1. amorphous InGaZnO4 with a low mass density of 5.53 g cm⁻³, O atom (bonded to 1 In and 2 Ga; 3.46 Å from the defect) at an O vacancy (charge 0; the missing O was bonded to 2 In and 1 Ga; nearest metals In at 1.9 Å, In at 2.0 Å, Ga at 2.9 Å, Zn at 3.9 Å and Zn at 4.0 Å): DFT-r2SCAN (remark: such values missed their lab check; a learned potential made the glass) ¹⁷O quadrupole coupling constant (C_Q) 4.17 MHz, EFG asymmetry parameter η 0.78
2. amorphous indium gallium zinc oxide with an atomic ratio of In:Ga:Zn = 4:2:3, O atom (of a hydroxyl; neighbours Zn at 1.93 Å (which has 4 O), Zn at 2.02 Å (5 O), Zn at 2.38 Å (5 O); H at 0.971 Å; 0.97 Å from the defect) at interstitial H (charge -1; as a hydroxyl; nearest metals Zn at 2.4 Å, Zn at 2.4 Å, Ga at 2.5 Å, Zn at 2.6 Å and Ga at 2.8 Å): HSE06 on r²SCAN geometries (remark: such values missed their lab check; a learned potential made the glass; it may ionize in a larger cell; metals trap two of the electrons, and in HSE06 such forms are almost never as stable as charge +1) ¹⁷O quadrupole coupling constant (C_Q) -5.82 MHz, EFG asymmetry parameter η 0.46
3. amorphous indium gallium zinc oxide with an atomic ratio of In:Ga:Zn = 2:2:1, O atom (bonded to 1 In, 2 Ga and 1 Zn; 2.68 Å from the defect) at interstitial H (charge -1; as a hydroxyl; nearest metals Ga at 2.7 Å, Zn at 2.7 Å, In at 2.9 Å, In at 2.9 Å and In at 3.1 Å): HSE06 on r²SCAN geometries (remark: such values missed their lab check; a learned potential made the glass; metals trap two of the electrons, and in HSE06 such forms are almost never as stable as charge +1) ¹⁷O quadrupole coupling constant (C_Q) 2.43 MHz
4. amorphous indium gallium zinc oxide with an atomic ratio of In:Ga:Zn = 1:1:4, O atom (neighbours Ga at 1.88 Å (which has 3 O), Zn at 1.95 Å (4 O), Zn at 2.01 Å (4 O), In at 2.39 Å (5 O); 2.67 Å from the defect) at an O vacancy holding one H (charge -1; as H on metal; the missing O was bonded to 1 In, 1 Ga and 1 Zn; nearest metals Ga at 2.0 Å, In at 2.1 Å, Zn at 2.4 Å, In at 3.2 Å and Zn at 3.5 Å): LAK on r²SCAN geometries (remark: such values missed their lab check; a learned potential made the glass; it may ionize in a larger cell; metals trap two of the electrons, and in HSE06 such forms are almost never as stable as charge +1) ¹⁷O quadrupole coupling constant (C_Q) -2.19 MHz, EFG asymmetry parameter η 0.21
5. amorphous indium gallium zinc oxide with an atomic ratio of In:Ga:Zn = 2:1:1, O atom (bonded to 1 Ga and 2 Zn; 3.48 Å from the defect) at interstitial H (charge +1; as a hydroxyl; nearest metals Zn at 2.4 Å, Ga at 2.5 Å, In at 2.7 Å, Zn at 2.8 Å and Ga at 3.1 Å): DFT-r2SCAN (remark: such values missed their lab check; a learned potential made the glass) ¹⁷O quadrupole coupling constant (C_Q) 4.35 MHz, EFG asymmetry parameter η 0.39
6. amorphous In-Zn oxide (In:Zn = 1:2), O atom (bonded to 3 In and 1 Zn; to 2 In and 1 Zn without the defect; 2.76 Å from the defect) at an O vacancy holding one H (charge +1; as H on metal; the missing O was bonded to 2 In and 2 Zn; nearest metals Zn at 2.0 Å, Zn at 2.1 Å, In at 2.1 Å, In at 2.4 Å and Zn at 3.4 Å): HSE06 on r²SCAN geometries (remark: such values missed their lab check; a learned potential made the glass) ¹⁷O quadrupole coupling constant (C_Q) 3.69 MHz
7. amorphous indium gallium zinc oxide with an atomic ratio of In:Ga:Zn = 1:3:6, O atom (bonded to 2 Ga and 1 Zn; 3.73 Å from the defect) at an O vacancy (charge +2; the missing O was bonded to 1 Ga and 2 Zn; nearest metals Ga at 1.8 Å, Zn at 2.6 Å, Zn at 3.0 Å, Zn at 3.3 Å and Zn at 3.5 Å): LAK on r²SCAN geometries (remark: such values missed their lab check; a learned potential made the glass; includes a lasting rearrangement of the glass) ¹⁷O quadrupole coupling constant (C_Q) 5.46 MHz
8. amorphous indium gallium zinc oxide with an atomic ratio of In:Ga:Zn = 2:3:1, O atom (bonded to 2 Ga and 1 Zn; 2.81 Å from the defect) at interstitial H (charge +1; as a hydroxyl; nearest metals Ga at 2.4 Å, In at 2.4 Å, Zn at 2.5 Å, Ga at 2.6 Å and Ga at 2.9 Å): DFT-r2SCAN (remark: such values missed their lab check; a learned potential made the glass) ¹⁷O quadrupole coupling constant (C_Q) 4.32 MHz, EFG asymmetry parameter η 0.70
9. a-In-Ga-O (cation ratio In:Ga = 3:1), O atom (bonded to 4 In at 2.12 to 2.25 Å), defect-free, melt-quenched sample 1: HSE06 on r²SCAN geometries (remark: such values missed their lab check; a learned potential made the glass) ¹⁷O quadrupole coupling constant (C_Q) 1.61 MHz
10. amorphous In-Zn oxide (In:Zn = 1:3), O atom (neighbours Zn at 1.90 Å (which has 4 O), Zn at 1.95 Å (4 O), Zn at 2.13 Å (4 O), In at 2.15 Å (6 O); 2.44 Å from the defect) at interstitial H (charge -1; as H on metal; nearest metals Zn at 1.7 Å, Zn at 1.7 Å, Zn at 2.6 Å, Zn at 2.6 Å and Zn at 2.7 Å): HSE06 on r²SCAN geometries (remark: such values missed their lab check; a learned potential made the glass; usually not the lowest form at this charge) ¹⁷O quadrupole coupling constant (C_Q) -1.06 MHz, EFG asymmetry parameter η 0.54
11. a-Ga-Zn-O (cation ratio Ga:Zn = 5:1), O atom (bonded to 3 Ga at 1.87 to 2.00 Å), defect-free, melt-quenched sample 2: DFT-r2SCAN (remark: such values missed their lab check; a learned potential made the glass) ¹⁷O quadrupole coupling constant (C_Q) 5.51 MHz, EFG asymmetry parameter η 0.65
12. amorphous indium gallium zinc oxide with an atomic ratio of In:Ga:Zn = 2:1:3, O atom (of a hydroxyl; neighbours Zn at 2.03 Å (which has 4 O), In at 2.16 Å (5 O), In at 2.41 Å (6 O); H at 1.019 Å; 1.02 Å from the defect) at interstitial H (charge +1; as a hydroxyl; nearest metals Zn at 2.4 Å, Zn at 2.4 Å, In at 2.7 Å, In at 2.8 Å and In at 2.8 Å): LAK on r²SCAN geometries (remark: such values missed their lab check; a learned potential made the glass) ¹⁷O quadrupole coupling constant (C_Q) 4.03 MHz, EFG asymmetry parameter η 0.78
13. amorphous indium gallium zinc oxide with an atomic ratio of In:Ga:Zn = 2:1:2, O atom (bonded to 1 In, 2 Ga and 1 Zn at 1.85 to 2.19 Å), defect-free, melt-quenched sample 1: HSE06 on r²SCAN geometries (remark: such values missed their lab check; a learned potential made the glass) ¹⁷O quadrupole coupling constant (C_Q) 2.73 MHz
14. amorphous Ga-Zn oxide (Ga:Zn = 1:5), O atom (bonded to 1 Ga and 3 Zn; 3.52 Å from the defect) at interstitial H (charge +1; as a hydroxyl; nearest metals Zn at 2.6 Å, Zn at 2.7 Å, Zn at 2.8 Å, Zn at 3.0 Å and Zn at 3.0 Å): LAK on r²SCAN geometries (remark: such values missed their lab check; a learned potential made the glass; includes a lasting rearrangement of the glass) ¹⁷O quadrupole coupling constant (C_Q) 1.89 MHz
15. amorphous indium gallium zinc oxide with an atomic ratio of In:Ga:Zn = 3:1:2, O atom (bonded to 2 In and 1 Ga; 3.27 Å from the defect) at an O vacancy (charge +2; the missing O was bonded to 3 In and 1 Zn; nearest metals Zn at 1.9 Å, In at 1.9 Å, In at 2.6 Å, In at 2.9 Å and In at 3.0 Å): DFT-r2SCAN (remark: such values missed their lab check; a learned potential made the glass) ¹⁷O quadrupole coupling constant (C_Q) 3.68 MHz, EFG asymmetry parameter η 0.13
16. amorphous indium gallium zinc oxide with an atomic ratio of In:Ga:Zn = 5:1:3, O atom (bonded to 1 In and 3 Zn at 1.94 to 2.23 Å), defect-free, melt-quenched sample 2: DFT-r2SCAN (remark: such values missed their lab check; a learned potential made the glass) ¹⁷O quadrupole coupling constant (C_Q) 3.47 MHz, EFG asymmetry parameter η 0.53